Simulation summary

crystal  symmetry  system  theory  remark  result
diamond (carbon)  -  H–S complex (H_i–S_C), N↑ − N↓ equivalent to 0 μB at q = +1 and 1 μB at q = 0  r²SCAN  this method missed its lab check  (+1/0) charge transition level above the VBM 3.39 eV; donor ionization energy (+1/0) 0.97 eV
cubic ordered Mg0.75Cd0.25Te  P-43m  interstitial Cu (Cu_i), ordered alloy  HSE  a lower state may be missing; spin-orbit coupling matters here, and is left out; less sure for a partly filled d or f shell; the host's gap may be too narrow; this method missed its lab check  (+1/-1) charge transition level above the VBM 2.51 eV; (+1/-1) charge transition level below the CBM 0.24 eV
theta-alumina  -  interstitial H (H_i), N↑ − N↓ equivalent to 1 μB at q = 0 and 0 μB at q = -1  r²SCAN  one charge is never the lowest (negative U); this method missed its lab check  acceptor ionization energy (0/-1) 2.51 eV; (0/-1) charge transition level below the CBM 3.06 eV
aluminum nitride  -  vacancy–Ge complex (V_N–Ge_Al), N↑ − N↓ equivalent to 1 μB at q = +1 and 0 μB at q = 0  r²SCAN  this method missed its lab check  (+1/0) charge transition level above the VBM 2.89 eV; donor ionization energy (+1/0) 2.01 eV
ordered Hf0.5Zr0.5O2  Cmmm  interstitial Mn (Mn_i)  DD-RSH-CAM  a lower state may be missing; less sure for a partly filled d or f shell; this method missed its lab check  (+4/+3) charge transition level above the VBM 1.37 eV; (+4/+3) charge transition level below the CBM 5.15 eV; (+3/+2) charge transition level above the VBM 3.04 eV; (+3/+2) charge transition level below the CBM 3.49 eV; (+2/+1) charge transition level above the VBM 5.38 eV; (+2/+1) charge transition level below the CBM 1.14 eV
tetragonal ordered In0.5Al0.5P  P-4m2  Be substituting for Al (Be_Al)  HSE  may be too deep; not checked against measurements  acceptor ionization energy (0/-1) 0.20 eV; (0/-1) charge transition level below the CBM 2.07 eV
tetragonal hafnium oxide  -  In substituting for Hf (In_Hf)  HSE  the host's gap may be too narrow; not checked against measurements  (+1/-1) charge transition level above the VBM 1.53 eV; (+1/-1) charge transition level below the CBM 4.81 eV
additional molybdenum atom in the amorphous Al2SiO5 matrix  -  averaged over the lowest-energy site in each cell  HSE06 on r2SCAN geometries  not checked against measurements; a learned potential made the glass  (+3/+2) charge transition level above the VBM 2.13 eV; (+2/0) charge transition level above the VBM 3.75 eV
4H-silicon carbide  -  Ga–Be complex (Ga_Si–Be_Si), most stable geometry for each charge state  HSE  the spin is unsure; not checked against measurements  acceptor ionization energy (0/-1) 0.36 eV; d(E_T − E_V)/dp, 0/-1 level 1 meV/GPa; shift per unit pressure of the (0/-1) trap depth measured from the conduction band edge, E_C − E_T 1 meV/GPa
Cr_Mo–H_ad complex in free-standing monolayer 2H-MoSe2  -  -  HSE  the defect holds the carrier little better than the perfect sheet does; the same atoms are lower as another defect; such values missed their lab check  (-1/-2) charge transition level above the VBM 2.22 eV; (-1/-2) charge transition level below the CBM -0.24 eV; vacuum-referenced (-1/-2) charge transition level -3.51 eV
MgZnSe2  P-4m2  Cr on Mg's site, an ordered alloy  r2SCAN+rVV10 with HSE06 band edges  less sure for a partly filled d or f shell; a charge may not be stable; the host's gap may be too narrow; this method missed its lab check  (+2/+1) charge transition level above the VBM 0.29 eV; (+2/+1) charge transition level below the CBM 2.65 eV
Ni_Mo–H_ad complex in free-standing monolayer 2H-MoS2  -  -  HSE  such values missed their lab check  (-1/-2) charge transition level above the VBM 2.56 eV; (-1/-2) charge transition level below the CBM -0.34 eV; vacuum-referenced (-1/-2) charge transition level -3.82 eV
cubic ordered In0.25Al0.75P  P-43m  Ru substituting for In (Ru_In), ordered alloy  r2SCAN with HSE06 band edges  less sure for a partly filled d or f shell; the host's gap may be too narrow  (+1/0) charge transition level above the VBM 1.21 eV; donor ionization energy (+1/0) 1.20 eV; acceptor ionization energy (0/-1) 1.81 eV; (0/-1) charge transition level below the CBM 0.59 eV
cubic ordered Mg0.125Zn0.875Se  F-43m  interstitial Ru (Ru_i), ordered alloy  r2SCAN with HSE06 band edges  a lower state may be missing; less sure for a partly filled d or f shell; the host's gap may be too narrow  (+2/+1) charge transition level above the VBM 0.98 eV; (+2/+1) charge transition level below the CBM 1.51 eV; (+1/0) charge transition level above the VBM 1.62 eV; donor ionization energy (+1/0) 0.88 eV
cubic scandium oxide  -  Au substituting for Sc (Au_Sc), Wyckoff position 24d, coordinated by 6 O at an average distance of 2.12 Å  r2SCAN with HSE06 band edges + a polaron self-interaction correction  spin-orbit coupling matters here, and is left out; less sure for a partly filled d or f shell; a charge may not be stable; the host's gap may be too narrow  (+1/0) charge transition level above the VBM 1.54 eV; donor ionization energy (+1/0) 4.15 eV
monoclinic zirconia  -  As substituting for O (As_O), at the O site with 3 Zr neighbors (average distance 2.09 Å), spin moment 1 μB in the 0 charge state and 0 μB in the -1 charge state  HISS  it has rearranged away from the named sites; one charge is never the lowest (negative U); this method missed its lab check  acceptor ionization energy (0/-1) 3.98 eV; (0/-1) charge transition level below the CBM 2.15 eV
Re substituting for Sn in free-standing monolayer 1T-SnS2  -  -  HSE  the defect holds the carrier little better than the perfect sheet does; such values missed their lab check  (+2/+1) charge transition level above the VBM -0.12 eV; (+2/+1) charge transition level below the CBM 2.64 eV; vacuum-referenced (+2/+1) charge transition level -7.56 eV
alpha-gallium oxide  -  Be substituting for Ga (Be_Ga)  r2SCAN with HSE06 band edges  may be too deep; the carriers may be the host's own; a charge may not be stable; the host's gap may be too narrow; the carriers probably lie mostly on the host's atoms; this method missed its lab check  (+3/+2) charge transition level above the VBM 0.38 eV; (+3/+2) charge transition level below the CBM 4.26 eV
monoclinic IGZO  P2/m  vacancy–Hf complex (V_Ga–Hf_In), ordered-cation cell, In site, coordination number 6 (O), d_avg = 2.19 Å, M = 1 μB (q = +1), M = 2 μB (q = 0), metastable at q = +1  DD-r2SCAN  may be a broken-symmetry spin state; one charge is never the lowest (negative U)  (+1/0) charge transition level above the VBM 1.03 eV; donor ionization energy (+1/0) 3.06 eV
Al2SbAs  P-4m2  Si on As's site, an ordered alloy  HSE  spin-orbit coupling matters here, and is left out; may be too deep; not checked against measurements  acceptor ionization energy (0/-1) 0.19 eV; (0/-1) charge transition level below the CBM 1.15 eV
interstitial Zn atom in hydrogenated amorphous silicon containing 10 at.% hydrogen  -  averaged over the lowest-energy site in each cell  DD-PBE0 on r2SCAN geometries  not checked against measurements; a learned potential made the glass; charge or spin leaves the guest in some cells; an electronic state is unsure; a charge between them is left out, as it didn't stay on the guest  (+2/0) charge transition level above the VBM 0.28 eV
rutile SnO2  P42/mnm  Hg on Sn's site, net spin 2 μB at charge 0 and 1 μB at charge -1  DD-r2SCAN  -  acceptor ionization energy (0/-1) 2.07 eV; (0/-1) charge transition level below the CBM 1.92 eV
alpha-quartz silica  -  Sn–S complex (Sn_Si–S_O), net spin moment: 0 μB for charge +2, 1 μB for charge +1, metastable defect configuration for charge +1  DD-r2SCAN  it has rearranged away from the named sites; one charge is never the lowest (negative U)  (+2/+1) charge transition level above the VBM 3.70 eV; (+2/+1) charge transition level below the CBM 6.88 eV
LiNbO3-type lithium tantalate  -  Cu substituting for Ta (Cu_Ta)  r2SCAN with HSE06 band edges  less sure for a partly filled d or f shell; the host's gap is unsure; this method missed its lab check  (-3/-4) charge transition level above the VBM 4.22 eV; (-3/-4) charge transition level below the CBM 1.22 eV
Si2CN4  Aea2  interstitial Cr  r2SCAN with HSE06 band edges  a lower state may be missing; less sure for a partly filled d or f shell; an unsure finite-size correction; the host's gap may be too narrow  (+2/+1) charge transition level above the VBM 2.36 eV; (+2/+1) charge transition level below the CBM 3.42 eV
orthorhombic ordered Mg0.5Zn0.5O  Pmc21  Ba substituting for Zn (Ba_Zn), ordered alloy  DD-RSH-CAM  the host's gap may be too wide  (+1/0) charge transition level above the VBM 1.72 eV; donor ionization energy (+1/0) 4.01 eV
normal spinel magnesium aluminate  -  Sr substituting for Mg (Sr_Mg)  DD-RSH-CAM  a charge may not be stable; the host's gap may be too wide  (+2/+1) charge transition level above the VBM 1.77 eV; (+2/+1) charge transition level below the CBM 7.47 eV; (+1/0) charge transition level above the VBM 1.78 eV; donor ionization energy (+1/0) 7.46 eV
Aurivillius-phase strontium bismuth tantalate  Cmc21  Cr substituting for Ta (Cr_Ta)  G₀W₀@r2SCAN + r2SCAN relaxation energies  less sure for a partly filled d or f shell; the host's gap is unsure; not converged with the cell's size; not checked against measurements  (+1/0) charge transition level above the VBM 1.23 eV
rhombohedral PZT 50/50  R3m  Be substituting for Ti (Be_Ti)  DD-RSH-CAM  -  (0/-2) charge transition level above the VBM 0.80 eV; (0/-2) charge transition level below the CBM 3.61 eV
zinc selenide  -  In–Cl complex (In_Zn–Cl_Se), most stable geometry for each charge state  DD-r2SCAN  the pair may not be bound; not checked against measurements  (+2/0) charge transition level above the VBM 1.78 eV; d(E_T − E_V)/dp, +2/0 level -34 meV/GPa; shift per unit pressure of the (+2/0) trap depth measured from the conduction band edge, E_C − E_T 104 meV/GPa
beta-silicon nitride  -  vacancy–O complex (V_N–O_N), N sites: CN = 3 to Si, d_avg = 1.73 Å, and CN = 3 to Si, d_avg = 1.74 Å, M = 1 μB (q = -1), 0 μB (q = -2)  DD-r2SCAN  -  (-1/-2) charge transition level above the VBM 4.88 eV; (-1/-2) charge transition level below the CBM 2.07 eV
monoclinic BiSbTe3  P2/m  interstitial Si (Si_i), ordered alloy  DD-RSH-CAM  an unsure finite-size correction; a lower state may be missing; spin-orbit coupling matters here, and is left out; a charge may not be stable; this method missed its lab check  (+4/+2) charge transition level above the VBM 0.24 eV; (+4/+2) charge transition level below the CBM 0.23 eV